When In2AuBi (F-43m) is calculated with PET-OMat-S (machine-learned potential), the C11 is 38.62 GPa, the C12 is 46.68 GPa and the C44 is -9.89 GPa.